Computed values

Task: estimate the r²SCAN+rVV10 result for orthorhombic HgSnBi2 (Pmmn).
Answer: net magnetization 0.00 μ_B/atom

Q: What does r²SCAN give for trigonal FeCo4Al (P3m1)?
A: The largest site-resolved magnetic moment is 2.99 μ_B, the net magnetization is 1.65 T, the abs(P(EF)) is 57 % and the lowest energy among non-FM spin configurations, referenced to FM is 96.7 meV per magnetic atom.

Q: What does r²SCAN give for tetragonal Sc2CoZn (P4/mmm)?
A: The largest site-resolved magnetic moment is 1.38 μ_B, the net magnetization is 0.00 T, the abs(P(EF)) is 0.00 % and the lowest energy among non-FM spin configurations, referenced to FM is -12 meV per magnetic atom.

Task: estimate the PBEsol+DMFT at 600 K with a fixed double counting result for cubic RhHg4 (Im-3m).
Answer: percentage of magnetic-ion-derived states at the poorer edge of the DMFT gap Eg, reported as 0 if Eg is zero or set by a wide band 0.00 %

Task: estimate the r²SCAN+rVV10 result for monoclinic In5Te (Cm).
Answer: cell volume per atom 28.3 A^3/atom

Q: What does r²SCAN+rVV10 give for orthorhombic Cs2Th2Te5 (Cmce)?
A: The crystallographic density Dx is 6.46 g/cc, the energy relative to competing phases is -26 meV atom⁻¹ and the atomization energy per atom is 4.45 eV/atom.

Task: estimate the r²SCAN result for orthorhombic MgAlON (Pca2_1).
Answer: cell volume per atom 11.1 A^3/atom

Task: estimate the r²SCAN result for trigonal UCu2P2 (P-3m1).
Answer: formation energy per atom -0.73 eV/atom